Formula & Case & Functional & Cd-Te bond distance (bond to the leaving group) [Å] \\
\hline
third intermediate in the aqueous oxidation of the Cd-Te bond of Cd(OH)(H2O)2-TeH (a cluster model of CdTe) by Br2 & 3 further explicit waters, etchant at 1 mol/L, multistep oxidation; at this point: with the bond whole and no new group other than water on the metal after the oxidant has split & B3LYP-D4/C-PCM & 2.873 \\